Computed values

formula, method, remark, exchange rate per path with a surface atom at 25 °C [s⁻¹], exchange rate per path with a surface atom at 100 °C [s⁻¹], exchange rate per path with a surface atom at 250 °C [s⁻¹], exchange rate per path with a surface atom at 400 °C [s⁻¹]
isolated Co adatom on Cu(100) with 25% W in the top layer, transition-state theory on RPBE with PBEsol's prefactor, "not checked against measurements; the adatom is metastable, as it's lower once it enters or rearranges the surface; the adatom is partly embedded, or the surface buckles under it; the added element's arrangement is assumed; the prefactor is assumed, and may be tenfold off", 290, 32000, 6.7e+06, 1.3e+08
isolated iridium adatom on the (111) surface of platinum subjected to 3% tensile biaxial strain, transition-state theory on PBEsol, "not checked against measurements; functionals disagree on its spin; the prefactor is assumed, and may be tenfold off", 7.5, 1700, 800000, 2.4e+07
a single Cu adatom on Nb(100), transition-state theory on RPBE with r2SCAN+rVV10's prefactor, "the same calculation in r2SCAN+rVV10 missed its lab check on barriers; the prefactor is assumed, and may be tenfold off", 8.3e-06, 0.028, 290, 49000
a single Al adatom on Au(111) under 1.5% of biaxial compression, transition-state theory on PBEsol with r2SCAN+rVV10's prefactor, "not checked against measurements; the prefactor is assumed, and may be tenfold off", 2.2e+06, 3.9e+07, 1e+09, 6.4e+09